HSE06 on r2SCAN+rVV10 geometries predicts that zincblende GaN with 4.17% of the cations replaced by Mg and 4.17% of the anions by O (zero stress, one Ga46Mg2N46O2 special quasirandom structure (SQS)) (remark: this method missed its lab check) has a calculated VBM–CBM gap (counting any defect levels) of 2.99 eV.
r2SCAN molecular dynamics predicts that the recoil ejection of H from the surface of Si(111), with one OH on each top Si atom (PKA: H with 1 H–O bond to the surface, depth from topmost atom: 0.01 Å, E_PKA = 5.394 eV, direction: outward normal, cell: 1.15 nm², temperature: 0 K, one trajectory) has a kinetic energy of H along the surface normal at t = 1.76 fs of 3.68 eV, a kinetic energy of H along the surface normal at t = 4.14 fs of 1.12 eV, a kinetic energy of H along the surface normal at t = 9.08 fs of 0.28 eV and a kinetic energy of H along the surface normal at t = 16.5 fs of 0.24 eV.
harmonic transition-state theory on optB88-vdW//rev-vdW-DF2 gives the reaction Si2H6* + Cl* → SiH3SiH2* + HCl* on Si-terminated ZrSi2(021) (axes c < a < b) (remark: the same calculation in rev-vdW-DF2 missed its lab check on barriers; a pose with a barely broken bond is lower) a log10 of the forward rate constant in s⁻¹ at 200 °C, per site at unit coverages of -3.6, a log10 of the forward rate constant in s⁻¹ at 300 °C, per site at unit coverages of -0.6 and a log10 of the forward rate constant in s⁻¹ at 400 °C, per site at unit coverages of 1.5.
DD-PBE0 predicts that H interstitial in amorphous In-Ga-Zn-O (In:Ga:Zn = 3:1:2) (Δμ = 0 relative to ½H2, EF = CBM, sample 5 with 168 atoms) (remark: a learned potential made the glass; not checked against measurements) has an E_f at the most stable site (q = +1) of -0.77 eV, a minimum formation energy across sites in the -1 charge state, excluding non-hydride configurations at -1 of 0.60 eV and an E_form at the most stable site (OH beside 2 trapped e⁻, q = -1) of 0.17 eV.
r2SCAN+rVV10 predicts that monoclinic P21/c HfO2 with 6.25% cation-site Ca doping and 3.12% of O sites vacant for charge compensation (Hf30Ca2O62 SQS supercell, one configuration, matched to the polar phase's (001) plane at +2% biaxial strain, own lowest-energy orientation) has an average effective coordination number of Ca of 5.8, an average first-shell bond length of Ca of 2.260 angstrom, an average effective coordination number of Hf of 6.5, an average first-shell bond length of Hf of 2.119 angstrom, an average effective coordination number of O of 3.4 and an average first-shell bond length of O of 2.126 angstrom.
scalar-relativistic Hartree-Fock gives a pair of neutral C and Cl atoms in vacuum (lowest state found, E(AB) − E(A) − E(B)) (remark: not checked against measurements) an interaction energy at a separation of 1.4 Å of -0.922 eV.
r2SCAN gives Sn on Ti's site in anatase TiO2 (I41/amd) (charge 0, atom: O with 2 Ti at 1.96 Å and 1 Sn at 2.06 Å, 2.1 Å from the defect) a ground-state Bader charge of O of -1.21 e and a Bader charge difference Δq of O (defective minus pristine crystal) of -0.05 e.
RPBE predicts that F interstitial migration in MnP-type NiSi (path: the lowest for long-range travel along one line) (remark: a rival form or path lies close; not checked against measurements) has a lowest principal value of the elastic dipole difference, saddle point minus orientation-averaged ground state (positive = expansive) of -11.1 eV, an intermediate principal value of the saddle-point elastic dipole tensor relative to the orientation-averaged ground state (positive = expansive) of 0.7 eV and a max. principal value of the migration dipole tensor, transition state minus orientational average of the ground state (> 0 for expansion) of 3.8 eV.
RPBE on r2SCAN geometries gives a neutral single vacancy in W (Pm-3n) (remark: not checked against measurements) an E_form of 3.47 eV.
ωB97M-V//r2SCAN+rVV10 predicts that the reaction O-H* + HfCp2Cl2 → O-Hf(C5H5)2Cl* + HCl (HfCp2Cl2 = dichlorobis(cyclopentadienyl)hafnium) on amorphous HfO2 with 6.7 OH per nm² (1.19 nm² cell) (remark: r2SCAN+rVV10 missed its lab check on barriers; one patch of a glass that a learned potential made) has an energy barrier with respect to the adsorbed state of 0.90 eV and a TS energy relative to separated reactants of -0.62 eV.
PBEsol gives magnesium- and zirconium-codoped wurtzite AlN, with 16.7% and 16.7% of cation sites occupied, respectively ((0001) thin film under -3% biaxial strain, one quasirandom Al32Mg8Zr8N48 supercell, monodomain state) (remark: not checked against measurements) a piezoelectric coefficient e33 of 1.65 C/m2, a piezoelectric coefficient e31 of -0.76 C/m2, a piezoelectric coefficient e15 of -0.59 C/m2 and a clamped-film piezoelectric coefficient e31,f of -1.46 C/m2.
r2SCAN predicts that an O dangling bond (backed by one Si) with added H near the interface of SiO2 on the polar faces of 4H-SiC (3.3 Å into a-SiO2 from interface 1, SiO2/4H-SiC(0001) (Si face)) (remark: one site in one model; shallow levels aren't counted; a lower structure may be missing) has a most stable charge state from the VBM to the CBM of 4H-SiC of 0.00 e.
PBEsol (partly with r2SCAN force constants) + T-matrix and Boltzmann transport predicts that Cl on P's site in zinc-blende InP (F-43m) (charge +2, no free-carrier scattering, 1e20 defects/cm³) (remark: the same calculation in r2SCAN missed its lab check on dopants that give free carriers; the defect's scattering is probably a little low) has a mode-averaged phonon-defect scattering rate at 0.5 THz with only the interatomic force constants (IFCs) perturbed of 0.11 ns⁻¹, a mode-averaged phonon-defect scattering rate at 1 THz with only the interatomic force constants (IFCs) perturbed of 3.6 ns⁻¹, a mode-averaged phonon-defect scattering rate at 1.5 THz with only the interatomic force constants (IFCs) perturbed of 47 ns⁻¹, a mode-averaged phonon-defect scattering rate at 2 THz with only the interatomic force constants (IFCs) perturbed of 49 ns⁻¹ and a mode-averaged phonon-defect scattering rate at 3 THz with only the interatomic force constants (IFCs) perturbed of 140 ns⁻¹.
r2SCAN gives Mn at the La position in A-La2O3 (total magnetic moment 4 μB for q = 0 and 5 μB for q = -1) (remark: the carrier changes its orbital on the way; one vibration describes it poorly; from an extrapolated curve; such barriers missed their lab check, and real ones can be far lower) a ΔEb for electron capture, q = 0 (classical, from potential energy curves along the configuration coordinate) of 0.00 eV and a Marcus electron-capture barrier, q = 0 of 0.02 eV.
HSE06 on r2SCAN+rVV10 geometries gives rock salt-type ZnO:Mg (50% of cations) (zero stress, one Zn24Mg24O48 special quasirandom structure (SQS)) (remark: this method missed its lab check) a calculated VBM–CBM gap (counting any defect levels) of 3.95 eV.
ωB97M-V//ωB97X-D3(BJ) predicts that gaseous TaCl(OMe) (name: chloro(methoxo)tantalum) (remark: a ground state's spin is unsure; spin-contaminated) has a ΔE for cation relaxation from the neutral equilibrium structure of -0.33 eV and an anion relaxation energy (E_relaxed − E_neutral geometry) of -0.06 eV.